Computed values

[LAK ΔSCF on r²SCAN geometries] am-InGaZnO4, O atom (neighbours Zn at 1.89 Å (which has 4 O), Ga at 1.97 Å (4 O), In at 2.37 Å (6 O), In at 2.37 Å (6 O); 1.89 Å from the defect) at an O vacancy (charge 0; the missing O was bonded to 1 In and 2 Ga; nearest metals Ga at 1.6 Å, Ga at 1.8 Å, In at 2.3 Å, Zn at 2.9 Å and Zn at 3.0 Å) (remark: not checked against measurements; a learned potential made the glass): ΔEB(O 1s) with respect to the pristine-film O average = -0.26 eV